First-principles data

monoclinic ordered Na0.5Li0.5RuS3 (C2) / DFT-PBEsol / ΔH_f -0.55 eV/atom
monoclinic AgGe2P3 (Cc) / PET-MAD-S 1.6 (machine-learned potential) / ΔH_f 0.00 eV/atom
trigonal YAg3Sb2 (yttrium silver antimonide) (P-3m1) / hybrid DFT (HSE06) (remark: doubtful: it includes the strain energy of another functional's geometry) / ΔH_f -0.43 eV/atom
ScBi (Pm-3m) / hybrid DFT (HSE06) (remark: doubtful: it includes the strain energy of another functional's geometry) / ΔH_f -0.48 eV/atom
β-PtTi / MACE-MPA-0 (machine-learned potential) / ΔH_f -0.79 eV/atom
triclinic SnZnCu2SSe3 (P1) / DFT-PBEsol / ΔH_f -0.40 eV/atom
InAl2C (P63/mmc) / MACE-MPA-0 (machine-learned potential) / ΔH_f 0.05 eV/atom
alpha-Bi2SeO5 / rVV10 / ΔH_f -1.27 eV/atom; vs measured: formation enthalpy = -884.5 kJ/mol (298.15 K, determinations scatter widely, none recommended, decomposition vapour pressure)
tetragonal Nb7Ge (niobium germanide) (I4/mmm) / AM05 / ΔH_f -0.08 eV/atom
Hg2Ga3AlIn2 (Immm) / hybrid DFT (HSE06) / ΔH_f 0.08 eV/atom
orthorhombic Pb3MgSe3Te (Pmm2) / hybrid DFT (HSE06) (remark: doubtful: it includes the strain energy of another functional's geometry) / ΔH_f -0.70 eV/atom
tetragonal AgBGeS4 (I-4) / MS0 / ΔH_f -0.35 eV/atom
hexagonal MgInB4 (magnesium indium boride) (P6/mmm) / r2SCAN+D3(BJ) (remark: doubtful: it includes the strain energy of another functional's geometry) / ΔH_f 0.17 eV/atom
monoclinic Co-In-Ga-Al compound Co6InGa3Al2 (Cm) / MS0 (remark: doubtful: it includes the strain energy of another functional's geometry) / ΔH_f -0.33 eV/atom
NaHSe (P4mm) / RPA@r2SCAN (remark: doubtful: it includes the strain energy of another functional's geometry) / ΔH_f -0.65 eV/atom; vs measured: NaHSe (phase not stated): formation enthalpy = -27.8 kcal/mol (298 K)
trigonal ordered CrS1.5Se0.5 (P3m1) / rev-vdW-DF2 / ΔH_f -0.73 eV/atom
hexagonal Hf2CTe (P63/mmc) / rSCAN / ΔH_f -0.99 eV/atom
tetragonal YCoNiAs2 (yttrium cobalt nickel arsenide) (P4/nmm) / DFT (r2SCAN) / ΔH_f -0.82 eV/atom
SrInN (P4/nmm) / PET-MAD-S 1.6 (machine-learned potential) (remark: doubtful: it includes the strain energy of another functional's geometry) / ΔH_f -0.64 eV/atom
cubic LaN2 (lanthanum nitride) (Fm-3m) / DFT (r2SCAN) (remark: doubtful) / ΔH_f 0.44 eV/atom
rhombohedral ordered Rb1.5KLi0.5P (R-3m) / PET-OMat-S+D3(BJ) (machine-learned potential) / ΔH_f -0.32 eV/atom
monoclinic CdLi2GeSe3Te (Cm) / PET-MAD-S 1.6 (machine-learned potential) / ΔH_f -0.82 eV/atom
tetragonal CuThPO (P4/nmm) / BEEF-vdW (remark: doubtful: it includes the strain energy of another functional's geometry) / ΔH_f -2.03 eV/atom
tetragonal PbAuTeF (P4/nmm) / DFT (r2SCAN) / ΔH_f -1.00 eV/atom
orthorhombic Co-Pd-Ni compound Co3Pd4Ni (Pmm2) / PET-OMat-S (machine-learned potential) / ΔH_f 0.05 eV/atom
monoclinic Sc3MoN4 (scandium molybdenum nitride) (P2/c) / DFT (LDA) (remark: doubtful: it includes the strain energy of another functional's geometry) / ΔH_f -2.22 eV/atom
cubic TaPtSi (tantalum platinum silicide) (F-43m) / DFT-PBEsol / ΔH_f -0.34 eV/atom
rhombohedral WTa2VC3 (tungsten tantalum vanadium carbide) (R3m) / DFT (r2SCAN) / ΔH_f -0.48 eV/atom
trigonal ordered Zr1.5Ti0.5CIn (P3m1) / DFT (r2SCAN) / ΔH_f -0.83 eV/atom
rhombohedral Y2CoAgO6 (yttrium cobalt silver oxide) (R-3) / BEEF-vdW (remark: doubtful: it includes the strain energy of another functional's geometry) / ΔH_f -2.01 eV/atom
tetragonal Mn-Al-Zn compound Mn2AlZn (P4/mmm) / RPA@PBEsol (remark: doubtful: it includes the strain energy of another functional's geometry) / ΔH_f -0.08 eV/atom
hexagonal Mn4C2PSe (P-6m2) / vdW-DF-cx (remark: doubtful: it includes the strain energy of another functional's geometry) / ΔH_f -0.12 eV/atom